r²SCAN+U predicts that MnMg2O3 (Immm) has a formation energy of -2.67 eV/atom. r²SCAN gives Ni4La2Sb3P (P-4m2) a Bader volume averaged over La sites of 21.4 Å3, a Bader volume averaged over Ni sites of 14.6 Å3, a Bader volume averaged over Sb sites of 23.6 Å3 and a Bader volume averaged over P sites of 19.4 Å3. r²SCAN gives GaZn3Hf2 (Fmmm) a Fermi-level DOS including spin-orbit effects of 0.38 per eV per atom. r²SCAN predicts that MoCrB (Pmma) has a formation energy of -0.30 eV/atom. r²SCAN predicts that Sc2MgIr4Ga (P4/mmm) has a computed electronic band gap Eg with SOC included of 0.00 eV. r²SCAN with spin–orbit coupling gives AlOsTaMg (F-43m) a valence-band spin splitting of 0.00 meV, a valence-band spin-splitting constant of 0.14 eV Å, a conduction band spin-splitting energy of 8 meV and a SOC-induced spin-splitting parameter α (conduction band) of 0.29 eV Å. r²SCAN predicts that PtFeNb2 (P4/mmm) has a mean atoms-in-molecules (AIM) charge on Nb of 0.90 e, a mean atoms-in-molecules (AIM) charge on Fe of -0.68 e and a mean atoms-in-molecules (AIM) charge on Pt of -1.12 e. r²SCAN gives Pd8Sb3 (R-3c) a number of electrons in occupied 4d states per Pd atom of 9.4, a mean energy of the filled palladium 4d states measured from the Fermi level of -3.01 eV, a number of electrons in occupied 5s states per Sb atom of 1.5, a mean energy of the filled antimony 5s states measured from the Fermi level of -10.43 eV, a number of electrons in occupied 5p states per Sb atom of 3.3 and a mean energy of the filled antimony 5p states measured from the Fermi level of -4.53 eV. r²SCAN+rVV10 predicts that InSr3P (C2/m) has a bare Drude plasma energy of 1.55 eV, a minimum unscreened plasma energy over polarizations of 0.49 eV, a lowest bulk plasmon energy of 10.24 eV, a solar absorptivity of the opaque material of 60 %, a luminous transmittance T_lum for a 10 nm thin film of 37 % and a width of the hyperbolic region of 0.31 eV. r²SCAN gives Ce2Te7O17Br2 (P2/c) an electron DOS mass mde of 42 mₑ, an effective conduction band density of states (300 K) of 6.8e+21 per cm³, an energy offset of the second conduction band from the first of 0.00 eV, a hole effective mass of 1.7 mₑ, a hole density-of-states effective mass of 2.9 mₑ and a valence-band effective DOS at room temperature of 1.3e+20 per cm³. r²SCAN gives Ir2Mg5Sr (Immm) a Fermi-level DOS including spin-orbit effects of 0.38 per eV per atom. r²SCAN+rVV10 predicts that IrLa2Br (R-3m) has a Re(ε) at 633 nm of 2.5 and an imaginary relative permittivity (2nk) at 633 nm of 7.7.